Within r2SCAN, an O-vacancy center near the interface of a nitrided SiO2 gate dielectric on polar-oriented 4H-SiC (0.9 Å into the amorphous SiO2 film, measured from interface 1 (Si-polar (0001) surface of 4H-SiC in contact with nitrided SiO2), site with 2-fold coordination to Si) (remark: one site in one model; shallow levels aren't counted) is found to have a stable charge across the gap of 4H-SiC of 0.00 e.